First-principles data

With G₀W₀@r2SCAN, we obtain for Sr3Al2O6 (I4/mmm) a computed difference between the direct and fundamental G0W0 band gaps without excitonic effects of 0.20 eV.